Calculated properties

- TiIrAgGa (#216): MACE-MPA-0 (machine-learned potential) elastic constant C11 142.2 GPa, elastic constant C12 170.4 GPa, elastic constant C44 61.26 GPa
- TiSi₂C₃ (#156): PET-OMAD-S (machine-learned potential) Voigt–Reuss–Hill shear modulus 86.15 GPa, Hill Young's modulus E_H 224.4 GPa, elastic constant C11 363.5 GPa, elastic constant C12 106.3 GPa, elastic constant C13 90.14 GPa, elastic constant C33 404.1 GPa